| crystal | space group | system | method | largest local d moment surviving at long times in the paramagnet [Bohr magnetons] | max. instantaneous d moment [Bohr magnetons] | quasiparticle mass renormalisation |
|---|---|---|---|---|---|---|
| trigonal Co2AuCu2In | P3m1, #156 | at 8 GPa | PBEsol+DMFT | 0.632 | 1.490 | 2.143 |